Simulation summary

Q: What does PBEsol give for Ce-doped polar orthorhombic HfO₂ (Pca2₁) with Ce on 6.25% of cation sites ((001)-oriented film, ε = -3% (biaxial), one Hf₃₀Ce₂O₆₄ special quasirandom structure, monodomain, x1 along the long cell axis, x3 along P referenced to fluorite) (remark: not checked against measurements)?
A: The elastic tensor component C11 is 465 GPa, the elastic tensor component C22 is 398 GPa, the elastic tensor component C33 is 431 GPa, the elastic tensor component C23 is 165 GPa, the elastic tensor component C13 is 157 GPa and the elastic tensor component C12 is 217 GPa.

Q: What does PBEsol give for wurtzite Al0.67Sc0.33N with Y on 12.5% of the cation sites (stress-free, one quasi-random Al26Sc16Y6N48 cell, single domain) (remark: not checked against measurements)?
A: The elastic tensor component C11 is 254 GPa, the elastic tensor component C12 is 149 GPa, the elastic tensor component C13 is 129 GPa, the elastic tensor component C33 is 161 GPa and the elastic tensor component C44 is 94 GPa.

Q: What does r2SCAN+rVV10 give for beryllium-doped HfO₂ in the polar Pca2_1 phase, Be on 3.12% of cation sites with compensating V_O on 1.56% of O sites ((001)-oriented film, ε = -2% (biaxial), one Hf₃₁BeO₆₃ special quasirandom structure, monodomain, x1 along the long cell axis, x3 along P referenced to fluorite) (remark: not checked against measurements)?
A: The elastic tensor component C11 is 445 GPa, the elastic tensor component C22 is 403 GPa, the elastic tensor component C33 is 414 GPa, the elastic tensor component C23 is 144 GPa, the elastic tensor component C13 is 141 GPa and the elastic tensor component C12 is 197 GPa.

Task: estimate the r²SCAN result for wurtzite GaN with Gd on 33.3% of the cation sites ((0001) film at -1% biaxial strain, one quasi-random Ga32Gd16N48 cell, single domain) (remark: not checked against measurements).
Answer: elastic tensor component C11 227 GPa, elastic tensor component C12 122 GPa, elastic tensor component C13 117 GPa, elastic tensor component C33 234 GPa and elastic tensor component C44 51 GPa

Task: estimate the LDA result for magnesium-doped ZrO₂ in the polar Pca2_1 phase, Mg on 9.38% of cation sites with compensating V_O on 4.69% of O sites (cell and ions relaxed to zero stress, single Zr₂₉Mg₃O₆₁ SQS cell, single-domain state, 1 along the long axis, 3 along P measured from the fluorite phase) (remark: not checked against measurements; a more distorted form of the stress-free polar phase is lower).
Answer: elastic tensor component C11 292 GPa, elastic tensor component C22 378 GPa, elastic tensor component C33 356 GPa, elastic tensor component C23 128 GPa, elastic tensor component C13 92 GPa and elastic tensor component C12 135 GPa

Q: What does HSE06 give for wurtzite AlN with Zn on 16.7% of the cation sites and Hf on 16.7% of the cation sites (stress-free, one quasi-random Al32Zn8Hf8N48 cell, single domain) (remark: not checked against measurements)?
A: The elastic tensor component C11 is 320 GPa, the elastic tensor component C12 is 142 GPa, the elastic tensor component C13 is 122 GPa, the elastic tensor component C33 is 259 GPa and the elastic tensor component C44 is 97 GPa.

Task: estimate the r2SCAN+rVV10 result for gadolinium-doped wurtzite GaN (8.33% of cation sites) (σ = 0, monodomain, single SQS configuration, Ga₄₄Gd₄N₄₈) (remark: not checked against measurements).
Answer: elastic tensor component C11 319 GPa, elastic tensor component C12 135 GPa, elastic tensor component C13 109 GPa, elastic tensor component C33 336 GPa and elastic tensor component C44 85 GPa

Task: estimate the r²SCAN result for wurtzite AlN co-doped with Be (4.17% of cation sites) and Si (4.17% of cation sites) (σ = 0, monodomain, single SQS configuration, Al₄₄Be₂Si₂N₄₈) (remark: not checked against measurements).
Answer: elastic tensor component C11 408 GPa, elastic tensor component C12 137 GPa, elastic tensor component C13 104 GPa, elastic tensor component C33 386 GPa and elastic tensor component C44 124 GPa

Task: estimate the PBEsol result for wurtzite AlN co-doped with Mg (8.33% of cation sites) and Hf (8.33% of cation sites) ((0001) film, +1% epitaxial strain, one Al₄₀Mg₄Hf₄N₄₈ SQS supercell, single-domain state) (remark: not checked against measurements).
Answer: elastic tensor component C11 319 GPa, elastic tensor component C12 127 GPa, elastic tensor component C13 114 GPa, elastic tensor component C33 250 GPa and elastic tensor component C44 105 GPa

Task: estimate the r²SCAN result for wurtzite AlN with Zn on 12.5% of the cation sites and Mo on 4.17% of the cation sites (stress-free, one quasi-random Al40Zn6Mo2N48 cell, single domain) (remark: not checked against measurements).
Answer: elastic tensor component C11 361 GPa, elastic tensor component C12 134 GPa, elastic tensor component C13 106 GPa, elastic tensor component C33 324 GPa and elastic tensor component C44 104 GPa

Task: estimate the LDA result for yttrium-doped wurtzite Zn₀.₆₇Mg₀.₃₃O (8.33% of the cation sites) with 4.17% compensating cation vacancies (σ = 0, monodomain, single SQS configuration, Zn₂₆Mg₁₆Y₄O₄₈) (remark: not checked against measurements).
Answer: elastic tensor component C11 190 GPa, elastic tensor component C12 115 GPa, elastic tensor component C13 106 GPa, elastic tensor component C33 168 GPa and elastic tensor component C44 40 GPa

Q: What does r2SCAN+rVV10 give for wurtzite GaN co-doped with Zn (16.7% of cation sites) and Ti (16.7% of cation sites) ((0001) film, -2% epitaxial strain, one Ga₃₂Zn₈Ti₈N₄₈ SQS supercell, single-domain state) (remark: not checked against measurements)?
A: The elastic tensor component C11 is 338 GPa, the elastic tensor component C12 is 161 GPa, the elastic tensor component C13 is 124 GPa, the elastic tensor component C33 is 366 GPa and the elastic tensor component C44 is 73 GPa.

Task: estimate the PBEsol result for polar orthorhombic (Pca21) ZrO2 with Ce on 18.8% of the cation sites (stress-free, one quasi-random Zr26Ce6O64 cell, single domain, axis 1 the long one and 3 along the polarization as counted from fluorite) (remark: not checked against measurements).
Answer: elastic tensor component C11 324 GPa, elastic tensor component C22 375 GPa, elastic tensor component C33 372 GPa, elastic tensor component C23 141 GPa, elastic tensor component C13 120 GPa and elastic tensor component C12 141 GPa

Task: estimate the PBEsol result for strontium-doped HfO₂ in the polar Pca2_1 phase, Sr on 6.25% of cation sites with compensating V_O on 3.12% of O sites ((111)-oriented film, ε = +2% (biaxial), one Hf₃₀Sr₂O₆₂ special quasirandom structure, monodomain, x1 along the long cell axis, x3 along P referenced to fluorite) (remark: not checked against measurements; the polar phase is strongly distorted).
Answer: elastic tensor component C11 280 GPa, elastic tensor component C22 347 GPa, elastic tensor component C33 357 GPa, elastic tensor component C23 105 GPa, elastic tensor component C13 82 GPa and elastic tensor component C12 97 GPa

Task: estimate the r²SCAN result for Al₀.₇₅Sc₀.₂₅N (wurtzite, anion-site occupancy: C 4.17%, O 4.17%) (σ = 0, monodomain, single SQS configuration, Al₃₆Sc₁₂C₂N₄₄O₂) (remark: not checked against measurements).
Answer: elastic tensor component C11 330 GPa, elastic tensor component C12 152 GPa, elastic tensor component C13 123 GPa, elastic tensor component C33 238 GPa and elastic tensor component C44 109 GPa

Task: estimate the LDA result for wurtzite GaN co-doped with Zn (12.5% of cation sites) and Ti (12.5% of cation sites) (σ = 0, monodomain, single SQS configuration, Ga₃₆Zn₆Ti₆N₄₈) (remark: not checked against measurements).
Answer: elastic tensor component C11 327 GPa, elastic tensor component C12 143 GPa, elastic tensor component C13 116 GPa, elastic tensor component C33 335 GPa and elastic tensor component C44 81 GPa

Task: estimate the r2SCAN+rVV10 result for O-deficient orthorhombic Pca2_1 Hf₀.₅Zr₀.₅O₂ with uncompensated vacancies on 6.25% of the O sites (cell and ions relaxed to zero stress, single Hf₁₆Zr₁₆O₆₀ SQS cell, single-domain state, 1 along the long axis, 3 along P measured from the fluorite phase) (remark: not checked against measurements).
Answer: elastic tensor component C11 376 GPa, elastic tensor component C22 370 GPa, elastic tensor component C33 309 GPa, elastic tensor component C23 114 GPa, elastic tensor component C13 110 GPa and elastic tensor component C12 155 GPa

Task: estimate the r²SCAN result for boron-doped wurtzite AlN (4.17% of cation sites) ((0001) film, +3% epitaxial strain, one Al₄₆B₂N₄₈ SQS supercell, single-domain state) (remark: not checked against measurements).
Answer: elastic tensor component C11 353 GPa, elastic tensor component C12 96 GPa, elastic tensor component C13 105 GPa, elastic tensor component C33 303 GPa and elastic tensor component C44 133 GPa

Task: estimate the r²SCAN result for ZrO₂:(Ga,F) in the polar Pca2₁ phase, 3.12% cation-site Ga and 1.56% anion-site F (cell and ions relaxed to zero stress, single Zr₃₁GaO₆₃F SQS cell, single-domain state, 1 along the long axis, 3 along P measured from the fluorite phase) (remark: not checked against measurements).
Answer: elastic tensor component C11 331 GPa, elastic tensor component C22 378 GPa, elastic tensor component C33 381 GPa, elastic tensor component C23 125 GPa, elastic tensor component C13 96 GPa and elastic tensor component C12 124 GPa

Task: estimate the r2SCAN+rVV10 result for wurtzite GaN co-doped with Li (8.33% of cation sites) and Si (16.7% of cation sites) (σ = 0, monodomain, single SQS configuration, Ga₃₆Si₈Li₄N₄₈) (remark: not checked against measurements).
Answer: elastic tensor component C11 347 GPa, elastic tensor component C12 125 GPa, elastic tensor component C13 91 GPa, elastic tensor component C33 385 GPa and elastic tensor component C44 96 GPa

Task: estimate the PBEsol result for polar orthorhombic (Pca21) ZrO2 with La on 6.25% of the cation sites and compensating vacancies on 1.56% of the O sites, with the dopants filling adjacent cation planes in turn, normal to the polar phase's b axis (stress-free, Zr30La2O63 cell, single domain, axis 1 the long one and 3 along the polarization as counted from fluorite) (remark: not checked against measurements).
Answer: elastic tensor component C11 328 GPa, elastic tensor component C22 351 GPa, elastic tensor component C33 347 GPa, elastic tensor component C23 124 GPa, elastic tensor component C13 104 GPa and elastic tensor component C12 133 GPa

Task: estimate the PBEsol result for wurtzite Al0.67Sc0.33N with Mg on 2.08% of the cation sites and Hf on 2.08% of the cation sites (stress-free, one quasi-random Al30Sc16HfMgN48 cell, single domain) (remark: not checked against measurements).
Answer: elastic tensor component C11 290 GPa, elastic tensor component C12 149 GPa, elastic tensor component C13 132 GPa, elastic tensor component C33 174 GPa and elastic tensor component C44 97 GPa

Q: What does r2SCAN+rVV10 give for erbium-doped ZrO₂ in the polar Pca2_1 phase, Er on 6.25% of cation sites with compensating V_O on 1.56% of O sites ((001)-oriented film, ε = +2% (biaxial), one Zr₃₀Er₂O₆₃ special quasirandom structure, monodomain, x1 along the long cell axis, x3 along P referenced to fluorite) (remark: not checked against measurements)?
A: The elastic tensor component C11 is 250 GPa, the elastic tensor component C22 is 348 GPa, the elastic tensor component C33 is 337 GPa, the elastic tensor component C23 is 107 GPa, the elastic tensor component C13 is 75 GPa and the elastic tensor component C12 is 78 GPa.

Task: estimate the HSE06 result for wurtzite GaN co-doped with Li (4.17% of cation sites) and P (4.17% of cation sites) (σ = 0, monodomain, single SQS configuration, Ga₄₄Li₂P₂N₄₈) (remark: not checked against measurements).
Answer: elastic tensor component C11 348 GPa, elastic tensor component C12 126 GPa, elastic tensor component C13 92 GPa, elastic tensor component C33 380 GPa and elastic tensor component C44 97 GPa